Calculated properties

crystal, system, theory, remark, result
neutral He atom interacting with a neutral Kr atom in vacuum, "pair energy minus the sum of the isolated-atom energies, lowest state found", scalar-relativistic Hartree-Fock, the same calculation in r2SCAN missed its lab check on noble gases' repulsion below 80 eV, interaction energy at a separation of 0.07 Å 8678.7 eV; interaction energy at a separation of 0.1 Å 5088.4 eV; interaction energy at a separation of 0.125 Å 3543.4 eV; interaction energy at a separation of 0.15 Å 2574.2 eV; interaction energy at a separation of 0.2 Å 1477.6 eV; interaction energy at a separation of 0.25 Å 928.5 eV
neutral Co atom interacting with a neutral Xe atom in vacuum, "pair energy minus the sum of the isolated-atom energies, lowest state found", scalar-relativistic r2SCAN, not checked against measurements, interaction energy at a separation of 0.7 Å 681.1 eV; interaction energy at a separation of 0.8 Å 418.7 eV; interaction energy at a separation of 0.9 Å 257.3 eV
neutral S atom interacting with a neutral Sb atom in vacuum, "pair energy minus the sum of the isolated-atom energies, lowest state found", scalar-relativistic MP2, not checked against measurements, interaction energy at a separation of 1.5 Å 15.05 eV; interaction energy at a separation of 1.6 Å 8.034 eV; interaction energy at a separation of 1.8 Å 0.318 eV; interaction energy at a separation of 2 Å -2.615 eV; interaction energy at a separation of 2.2 Å -3.278 eV
neutral Si atom interacting with a neutral Ba atom in vacuum, "pair energy minus the sum of the isolated-atom energies, lowest state found", scalar-relativistic ωB97M-V, not checked against measurements, interaction energy at a separation of 1.2 Å 74.15 eV; interaction energy at a separation of 1.3 Å 50.62 eV; interaction energy at a separation of 1.4 Å 34.05 eV; interaction energy at a separation of 1.5 Å 22.58 eV; interaction energy at a separation of 1.6 Å 14.75 eV; interaction energy at a separation of 1.8 Å 5.882 eV
an isolated pair of neutral Ba and Lu atoms, "lowest electronic state found, relative to the separate atoms", scalar-relativistic PBE0, not checked against measurements, interaction energy at a separation of 0.4 Å 8436.2 eV; interaction energy at a separation of 0.45 Å 5805.0 eV; interaction energy at a separation of 0.5 Å 4129.2 eV; interaction energy at a separation of 0.6 Å 2243.7 eV; interaction energy at a separation of 0.7 Å 1274.9 eV; interaction energy at a separation of 0.8 Å 754.4 eV
neutral Ca atom interacting with a neutral Ge atom in vacuum, "pair energy minus the sum of the isolated-atom energies, lowest state found", scalar-relativistic Hartree-Fock, not checked against measurements, interaction energy at a separation of 1.1 Å 75.11 eV; interaction energy at a separation of 1.2 Å 50.73 eV; interaction energy at a separation of 1.3 Å 34.70 eV; interaction energy at a separation of 1.4 Å 24.21 eV; interaction energy at a separation of 1.5 Å 17.28 eV; interaction energy at a separation of 1.6 Å 12.62 eV
neutral K atom interacting with a neutral Sb atom in vacuum, "pair energy minus the sum of the isolated-atom energies, lowest state found", scalar-relativistic CCSD(T), not checked against measurements, interaction energy at a separation of 0.25 Å 10044.2 eV; interaction energy at a separation of 0.3 Å 6640.8 eV; interaction energy at a separation of 0.35 Å 4482.1 eV; interaction energy at a separation of 0.4 Å 3151.6 eV; interaction energy at a separation of 0.45 Å 2293.6 eV; interaction energy at a separation of 0.5 Å 1721.0 eV
neutral C atom interacting with a neutral Nb atom in vacuum, "pair energy minus the sum of the isolated-atom energies, lowest state found", scalar-relativistic LDA, not checked against measurements, interaction energy at a separation of 0.125 Å 11337.0 eV; interaction energy at a separation of 0.15 Å 8182.9 eV; interaction energy at a separation of 0.2 Å 4785.5 eV; interaction energy at a separation of 0.25 Å 3093.6 eV; interaction energy at a separation of 0.3 Å 2058.7 eV; interaction energy at a separation of 0.35 Å 1404.7 eV
neutral Rb atom interacting with a neutral Tl atom in vacuum, "pair energy minus the sum of the isolated-atom energies, lowest state found", scalar-relativistic PBE0, not checked against measurements, interaction energy at a separation of 0.8 Å 686.5 eV; interaction energy at a separation of 0.9 Å 424.7 eV; interaction energy at a separation of 1 Å 268.8 eV
neutral Zr atom interacting with a neutral Pt atom in vacuum, "pair energy minus the sum of the isolated-atom energies, lowest state found", scalar-relativistic r2SCAN, not checked against measurements, interaction energy at a separation of 0.8 Å 660.2 eV; interaction energy at a separation of 0.9 Å 394.2 eV; interaction energy at a separation of 1 Å 237.8 eV
neutral Be atom interacting with a neutral Na atom in vacuum, "pair energy minus the sum of the isolated-atom energies, lowest state found", scalar-relativistic ωB97M-V, not checked against measurements, interaction energy at a separation of 0.6 Å 91.76 eV; interaction energy at a separation of 0.7 Å 54.86 eV; interaction energy at a separation of 0.8 Å 34.29 eV; interaction energy at a separation of 0.9 Å 22.64 eV; interaction energy at a separation of 1 Å 15.82 eV; interaction energy at a separation of 1.1 Å 11.65 eV
neutral K atom interacting with a neutral Tc atom in vacuum, "pair energy minus the sum of the isolated-atom energies, lowest state found", scalar-relativistic CCSD(T), not checked against measurements, interaction energy at a separation of 0.3 Å 5768.9 eV; interaction energy at a separation of 0.35 Å 3992.1 eV; interaction energy at a separation of 0.4 Å 2764.0 eV; interaction energy at a separation of 0.45 Å 1980.2 eV; interaction energy at a separation of 0.5 Å 1461.1 eV; interaction energy at a separation of 0.6 Å 844.7 eV